Simulation summary

| Formula | Symmetry | Method | Result |
|---|---|---|---|
| Ni<sub>4</sub>In<sub>3</sub>Sn<sub>2</sub>Sb | P3m1, no. 156 | OFR2 | cell volume per atom 18 A^3/atom |
| Cu2CdSnS3Se | Cc | PET-OMAD-S (machine-learned potential) | formation enthalpy -0.3 eV/atom |